crystal & symmetry & case & theory & remark & result \\
\hline
Ti2CN & I41/amd & vacancy-mediated Cr diffusion, atomically ordered alloy, impurity substituting for titanium and paired with a vacant titanium site & PBEsol on r²SCAN geometries & - & transition-state chromium magnetic moment 0 Bohr magnetons \\
β-Si3N4(0001) with 6.0 NH2/nm² and 6.0 NH/nm² & - & loss peak (mostly the N-H stretch of weakly hydrogen-bonded NH bonded to two Si) in the infrared difference spectrum (after less before, reacting groups only, field normal to the surface, 20 cm-1 line width) of the step Ru(dmbd)(CO)3 → Ru(dmbd)(CO)2* + CO (dmbd = 2,3-dimethylbutadiene), slab model with a cell area of 1.5 nm² & r²SCAN+rVV10 & not checked against measurements; the product may have lower forms & per-cell reduction in infrared intensity IIR, from peak height as a single-line equivalent 21 km/mol \\
octafluorocyclobutane adsorbed on fluorinated wurtzite ZnO(10-10), with 11.9 F per nm² & - & coverage 0.75 per nm², intact & r²SCAN+rVV10 & the surface is metastable, as it has a lower form & closest-contact distance between adsorbate F and surface Zn atoms not bonded to each other 2.79 Å; largest change in C–F bond distance upon adsorption 0.012 Å \\
gallium phosphide & F-43m & Li interstitial at the Ga-core Lomer dislocation, Burgers vector 1/2⟨110⟩, line along ⟨110⟩, glide plane (001), core structure: 5/7 ring, one defect per 15.4 Å of line & dielectric-dependent r²SCAN hybrid on r²SCAN geometries & the same calculation in r2SCAN missed its lab check in Si; includes the potential of a charged line, which depends on the cell; the crystal between the cell's cores is strongly sheared & Eb to the dislocation (q = +1, Eb > 0 attractive) 0.87 eV \\